Simulation summary

Calculations on the (001) surface of Ni6Zn5Al (space group C2/m) with r²SCAN yield an E_ads of CO (r2SCAN) of -1.70 eV.
With r²SCAN, we obtain for the lanthanum scandium niobium oxide La7ScNb24O72 (space group Cm, No. 8) a formation enthalpy of -3.10 eV/atom.
With HSE, we obtain for the magnesium zinc tin oxide MgZnSnO4 (space group Imma, No. 74) a volume of 11.5 Å³ per atom.
With r²SCAN+rVV10, we obtain for the copper tantalum sulfide Cu3Ta14S24 (space group P1, No. 1) a shear modulus of 63 GPa and a Young's modulus of elasticity of 159 GPa.
With r²SCAN+rVV10, we obtain for TiTa2C (space group Cmmm) a theoretical density of 11.69 g/cm³, a signed distance to the hull of all other phases (positive above) of 166 meV per atom, an E_coh of 7.72 eV/atom and a density of states at the Fermi level of 0.58 per eV per atom.
With r²SCAN, we obtain for the platinum antimonide Pt7Sb3 (space group I4/mmm, No. 139) a theoretical density of 15.70 g/cm³, a signed distance to the hull of all other phases (positive above) of 53 meV per atom, an E_coh of 4.98 eV/atom and a density of states at the Fermi level of 0.30 per eV per atom.
Calculations on a single selenium impurity atom in ordered Hf0.5Zr1.5C (space group P-3m1, No. 164) with r²SCAN yield a solution energy of Se on the C site of -1.76 eV, a ΔH_sol(Se on C site) at saturation of 1.58 eV and a volume change per Se atom substituting for C of 10.3 Å^3.
With r²SCAN+U, we obtain for MgMnO5P (space group Cc, No. 9) a site magnetic moment (max.) of 3.30 μ_B, a magnetization of 0.00 T and an energy gain of the FM state over the most stable alternative spin configuration of -1 meV per magnetic atom.
Calculations on Nb4GaB (space group Cmcm) with r²SCAN yield an incompressibility of 195 GPa.
With r²SCAN, we obtain for the (101) surface of K2TiO3 (space group Cmcm) (remark: on (101), next to O and Ti) a r²SCAN barrier height ΔE‡ for dissociating adsorbed H2 of 0.60 eV, a dissociative adsorption barrier of gas-phase H2 (r2SCAN) of 0.499 eV, a r2SCAN energy of H2 fragments coadsorbed on neighboring sites of -0.01 eV and a DFT-r2SCAN transition-state energy for bond cleavage in H2 of 0.50 eV.
Calculations on the (111) surface of NbMoB (space group Cmcm) with GGA-PBEsol yield a γ_surf of 3.18 J/m².
Calculations on intermetallic Lu2In(21-30) surface (space group P6_3/mmc, No. 194) with r²SCAN yield a work function φ of 3.56 eV.